Simulation summary

compound & space group & case & functional & remark & E$_{form}$ [eV] \\
\hline
Hf2TaNb3N6 & P3m1 & neutral Hf vacancy (site 1 of 2), 48-atom cell, from the pure elements & r²SCAN & - & 2.43 \\
Ta3WMo8 & P1 & neutral Ta vacancy (site 1 of 3), 24-atom cell, from the pure elements & GGA-PBEsol & - & 4.30 \\
monoclinic Zr$_{3}$V$_{2}$C$_{5}$ & C2/m, monoclinic & point defect Va$_{Zr}$[0] (site 2 of 2), 30-atom cell, from the pure elements & r²SCAN & - & 6.70 \\
orthorhombic NbMoSSe$_{3}$ & Pmm2, orthorhombic & point defect V$_{Nb}$[0] (next to 6 Se), 24-atom cell, from the pure elements & r²SCAN & doubtful: it includes the strain energy of another functional's geometry & 5.07 \\
tetragonal CdHgS$_{2}$ & I$\bar{4}$2d, tetragonal & point defect Cd$_{Hg}$[0], 32-atom cell, from the pure elements & r2SCAN+D3(BJ)+SOC & doubtful: it includes the strain energy of another functional's geometry & -1.11 \\
tetragonal NbMo$_{5}$Ir$_{2}$ & P$\bar{4}$m2, tetragonal & point defect V$_{Nb}$[0], 32-atom cell, from the pure elements & r2SCAN+SOC & doubtful: it includes the strain energy of another functional's geometry & 2.87 \\
tetragonal Pt$_{4}$GaSi & P4/mmm, tetragonal & point defect Si$_{Pt}$[0], 24-atom cell, from the pure elements & r2SCAN+SOC & doubtful: it includes the strain energy of another functional's geometry & 2.29 \\
monoclinic Y$_{3}$Pt$_{2}$Zn$_{9}$ & C2/m, monoclinic & point defect V$_{Zn}$[0] (9-fold site), 28-atom cell, from the pure elements & PET-OMat-S (machine-learned potential) & - & 0.91 \\
tetragonal CaZn$_{2}$Al$_{2}$ & I4/mmm, tetragonal & point defect V$_{Ca}$[0], 25-atom cell, from the pure elements & GGA-PBEsol & - & 3.34 \\
cubic AuCr$_{4}$GaS$_{8}$ & F$\bar{4}$3m, cubic & point defect V$_{Cr}$[0], 28-atom cell, from the pure elements & GGA-PBEsol & not the ground state & 2.77 \\
tetragonal SrTeO$_{4}$ & I4$_{1}$/a, tetragonal & point defect V$_{Te}$[0], 24-atom cell, from the pure elements & HSE06 & doubtful: two programs disagree under PBEsol & 12.94 \\
triclinic GaAl$_{2}$N$_{2}$As & P1, triclinic & point defect V$_{As}$[0] (site 1 of 2), 24-atom cell, from the pure elements & SCAN & doubtful: it includes the strain energy of another functional's geometry & 1.49 \\
orthorhombic Sc$_{4}$S$_{3}$ & Cmmm, orthorhombic & point defect V$_{Sc}$[0] (4-fold site), 28-atom cell, Sc-rich & r²SCAN & - & 1.72 \\
hexagonal Zr$_{4}$GaSnN$_{2}$ & P$\bar{6}$m2, hexagonal & point defect Zr$_{i}$[0], 32-atom cell, from the pure elements & r2SCAN-L & doubtful: it includes the strain energy of another functional's geometry & 1.77 \\
tetragonal PdAu$_{12}$Ag$_{3}$ & P4/mmm, tetragonal & point defect Au$_{Ag}$[0] (site 2 of 2), 32-atom cell, from the pure elements & AM05 & doubtful: it includes the strain energy of another functional's geometry & 0.15 \\
Sc2Cu2Bi & P4/mbm & neutral Bi vacancy, 30-atom cell, from the pure elements & r²SCAN & - & 2.62 \\